Calculated properties

pristine GaAs (110) facet, surface Ga atom (bonded to 3 As, and to N of the adsorbate; 0.2 Å below the adsorbate-free surface's top heavy atom) beside intact adsorbed ZrCp(NMe2)3, coverage 0.74 per nm²
functional: HSE06 ΔSCF on r²SCAN+rVV10 geometries
remark: its lab check passed, but had no case like this
XPS chemical shift of Ga 2p3/2 from the substrate component: -0.18 eV